transition-state theory on rev-vdW-DF2//r²SCAN+rVV10 (no better than guessing on published processes) gives the initial uptake of (cyclopentadienyl)trimethoxohafnium after the inhibitor aniline (100 Pa; a full layer wherever it stays) on clean tungsten (110) versus OH-terminated amorphous SiO2 (4.1 OH/nm²) (under 10 Pa of precursor) (remark: this method missed its lab check on sticking probabilities; first steps on ideal surfaces, not a film's selectivity; one patch of a glass that a learned potential made; the slab has a lower form; this approach missed its lab check on selectivity; uptake on W(110) is rough) a log10 of the uptake selectivity for W(110) over SiO2 (ratio of rates) at 150 °C of -5.6, a log10 of the uptake selectivity for W(110) over SiO2 (ratio of rates) at 250 °C of -6.4 and a log10 of the uptake selectivity for W(110) over SiO2 (ratio of rates) at 350 °C of -5.9.